First-principles data

With r2SCAN-D4//ωB97X-D3(BJ), we obtain for the gas-phase EI fragmentation pathway TaOBr$_{2}$ + e⁻ → TaBr$_{2}$ + O⁺ + 2e⁻ (remark: not checked against measurements; a ground state's spin is unsure) a thermodynamic energy threshold E$_{thr}$ at 0 K of 21.95 eV. Calculations on the gas-phase dissociative electron attachment e⁻ + MoCp → Mo⁻ + Cp with CCSD(T)//ωB97X-D3(BJ) (remark: not checked against measurements) yield a thermodynamic energy threshold E$_{thr}$ at 0 K of 1.66 eV. With ωB97M-V//ωB97X-D3(BJ), we obtain for the gas-phase dissociative ionization e⁻ + Ru(CO)4(PMe3) → Ru(CO)4 + PMe3⁺ + 2 e⁻ (remark: not checked against measurements) a thermodynamic energy threshold E$_{thr}$ at 0 K of 9.67 eV. Calculations on the gas-phase dissociative electron attachment e⁻ + SeMe(NHMe) → Se(NHMe) + CH3⁻ with CCSD(T)//ωB97X-D3(BJ) (remark: not checked against measurements) yield a thermodynamic energy threshold E$_{thr}$ at 0 K of 2.24 eV.